Calculated properties

Within r2SCAN+U, CoGaAlO4 (P4122, No. 91) (at 600 kelvin) is found to have a lattice contribution to the thermal conductivity of 8.7 W/mK, a lattice thermal conductivity κ_pure of isotopically pure material of 8.7 W/mK, a lattice thermal conductivity κ_L for 100 nm grains of 5.4 W/mK, a lattice thermal diffusivity of 2.3 mm²/s, an isochoric volumetric heat capacity of 3.79 MJ/(m³ K) and a mode-heat-capacity-weighted average anharmonic linewidth as a percentage of frequency of 2.9.